Simulation summary

r2SCAN+rVV10 predicts that Ba₄InO (I4₁/a, No. 88) has a volume of 43 Å³ per atom.
SevenNet-l3i5+D3(BJ) (machine-learned potential) predicts that In2Se2S3 (C2/m) has a volume of 25 Å³ per atom.